[ωB97M-V//ωB97X-D3(BJ)] gas-phase dissociative ionization e⁻ + YMe2 → YMe + CH3⁺ + 2 e⁻ (remark: not checked against measurements): 0 K thermochemical threshold energy = 12.06 eV
[harmonic transition-state theory on r²SCAN+rVV10//rev-vdW-DF2] the reaction SiH2N(C(CH3)(NCH3))(CH3)* → SiHN(C(CH3)(NCH3))(CH3)* + H* on Si-terminated IrSi(011) (axes b < a < c) (remark: the same calculation in rev-vdW-DF2 missed its lab check on barriers; the saddle has no imaginary mode on a rigid slab; the barrier may be too low, as DFT didn't follow the whole path): lg(k_fwd/s⁻¹) at 200 °C = 9.0, lg(k_fwd/s⁻¹) at 300 °C = 9.8, lg(k_fwd/s⁻¹) at 400 °C = 10.3, log10 of the reverse rate coefficient in s⁻¹ per surface site at 300 °C, for unit coverages of the reacting species = 4.8
[DFT (r2SCAN)] rhombohedral FOY, Cu_i (remark: the spin is unsure; a lower state may be missing): N_unpaired (q = +3) = 0.0, N_unpaired (q = +2) = 1, N_unpaired (q = +1) = 0.0, N_unpaired (q = -1) = 0.0, m_loc(Cu), q = +2, PAW-sphere projection = 0.63 μ_B
[ωB97M-V//ωB97X-D3(BJ)] gaseous SbHBr, name: bromohydridoantimony: energy change on structural relaxation of the cation after vertical ionization = -0.07 eV, negative-ion energy change on relaxing from the neutral's geometry = -0.12 eV